Calculated properties

LAK on r2SCAN geometries gives an O atom (bonded to 2 In and 1 Ga at 1.82 to 2.16 Å) in low-density non-crystalline InGaZnO$_4$ (mass density 4.75 g/cm³) (non-defective cell, melt-quench realization 7) (remark: such values missed their lab check; a learned potential made the glass) a ¹⁷O quadrupolar coupling constant C_Q of 4.49 MHz.